DFT results

| Crystal | Case | Functional | Remark | ⁶⁷Zn NQCC (C_Q) [MHz] | Asymmetry parameter of the nuclear quadrupole interaction |
|---|---|---|---|---|---|
| amorphous InGaZnO4 | Zn atom (bonded to 4 O at 1.91 to 2.17 Å), defect-free, quenched sample 4 | r2SCAN meta-GGA | such values missed their lab check; a learned potential made the glass; the sign means little, as η is near 1 | -19.2 | 0.93 |